Computed values

PtSc6Se3S2 (space group C2/m, No. 12) | DFT-r2SCAN | unscreened plasma frequency 2.55 eV | root mean square (RMS) electron velocity on the Fermi surface 3.08 ×10⁵ m/s | product of electrical resistivity ρ and carrier mean free path λ 25.2 ×10⁻¹⁶ Ω m² | minimum unscreened plasma frequency 1.95 eV | maximum Drude plasma frequency 2.99 eV | ρλ along the most favorable axis 19.5 ×10⁻¹⁶ Ω m²